Computed values

formula & system & functional & remark & ΔE(triplet → singlet) excluding zero-point energy [eV] \\
\hline
gaseous Ta(NtBu)H2⁻ & triplet, anion of: (tert-butylimido)dihydridotantalum & B2GP-PLYP-D3(BJ)//ωB97X-D3(BJ) & the singlet is spin-contaminated, so the true gap may differ much; a ground state's spin is unsure & -0.03 \\
gaseous MoOCl(NEt2) & name: chloro(diethylamido)oxomolybdenum & PBE0-D3(BJ)//ωB97X-D3(BJ) & the singlet is spin-contaminated, so the true gap may differ much; a ground state's spin is unsure & 0.15 \\
gaseous Co(NH2)(chd) & name: amido(1,3-cyclohexadiene)cobalt & ωB97M-V//ωB97X-D3(BJ) & a ground state's spin is unsure & 0.42 \\
gaseous IrCp(CO) & name: carbonyl(cyclopentadienyl)iridium & ωB97M-V//ωB97X-D3(BJ) & the singlet is spin-contaminated, so the true gap may differ much; a ground state's spin is unsure & 0.09 \\